Calculated properties

[r2SCAN meta-GGA] monoclinic HfO₂ (P2₁/c), Ba(Hf) center, M_tot = 1 μ_B at q = +1, M_tot = 0 μ_B at q = 0 (remark: such energies were too low in their lab check): photon energy of vertical emission on electron capture at charge +1, if radiative = 3.30 eV